We ran r2SCAN+rVV10 on a Sb-on-Se substitution (Sb_Se) in ordered ZnS0.5Se0.25Te0.25 (space group I-4) (substitution level 1/5) and found that its substitutional energy is 2.59 eV.
When intermetallic Ta2W4Mo (space group Cm) is calculated with hybrid DFT (HSE06) (remark: doubtful: it includes the strain energy of another functional's geometry), the ΔEf is -0.09 eV atom⁻¹.
We ran hybrid DFT (HSE06) on the (100) surface of Pt2ZnGa2 (space group P4/mbm) (10.4 Å film) and found that its calculated bandgap energy is 0.00 eV.
We ran DFT (r2SCAN) on a (001)-oriented surface of lithium scandium fluoride (LiScF4) (space group I4_1/a) (5.0 Å thick film) and found that its valence band maximum below the vacuum level is 9.60 eV.
When ordered PtGe0.5Sn0.5 (space group Pmmn) is calculated with DFT (r2SCAN), the cell parameter a is 3.984 Å, the lattice parameter b is 5.431 Å and the c is 6.898 Å.
When a Ta-on-Ti substitution (Ta_Ti) in intermetallic TiAl7 (space group P2/m) (substitution level 1/4) is calculated with WC (remark: doubtful: it includes the strain energy of another functional's geometry), the substitutional energy is 0.46 eV.
We ran DFT (r2SCAN) on the intermetallic CaAu2Al (11-20) surface (space group R-3m) (8.9 Å thick film) and found that its avg. NN distance rNN is 2.721 Å, its slab thickness between the outermost nuclei is 6.690 Å and its separation of the closest pair of atoms is 2.582 Å.
When the (10-10) surface of Cd6Se5Te (space group P31m) (6.5 Å film) is calculated with hybrid DFT (HSE06), the calculated bandgap energy is 2.59 eV.